Computed values

formula & symmetry & case & theory & remark & result \\
\hline
trigonal BaCa$_{3}$Pd$_{8}$ & P3m1 & lanthanum-on-calcium substitution (La$_\text{Ca}$) (next to 4 Ca and 12 Pd), 1 in 9 & r2SCAN+SOC & - & electronic density of states near the Fermi level (within about 0.4 eV) 0.356 states/eV per atom \\
lisiguangite (CuPtBiS$_{3}$) & - & (001) slab, 6.2 Å film & r²SCAN & - & ionization potential (IP) 5.18 eV \\
tetragonal ZrTi$_{3}$N$_{4}$(100) & I4/mmm & 4.3 Å film & HSE & - & work function 2.12 eV \\
layered LiRhO$_{2}$ & R$\bar{3}$m & sodium-on-lithium substitution (Na$_\text{Li}$), 1 in 13 & HSE & doubtful: it includes the strain energy of another functional's geometry & ΔE$_{sub}$ 0.67 eV \\
TaMoS3Se & Pmc21 & sheet, 1 layer & r2SCAN+D3(BJ) & doubtful & work function 6.07 eV \\
monoclinic SrAgVTe$_{3}$ & P2$_{1}$/m & neutral vanadium vacancy (Vac$_\text{V}$), 24-atom cell & GGA-PBEsol & - & electronic density of states near the Fermi level (within about 0.4 eV) 0.562 states/eV per atom; spin polarization near the Fermi level 55.64 %; net magnetic moment of the simulation cell (spin only) 3.682 μ_B; max. atomic spin moment m$_{s}$ 1.829 μ_B \\
chalcopyrite CuAlSe$_{2}$ & - & - & WC & - & hole effective mass (harmonic mean over directions) 0.358 m_e \\
monoclinic InAl$_{2}$P$_{2}$As(010) & Cm & 10.0 Å film & LDA & - & ionization potential (IP) 5.64 eV \\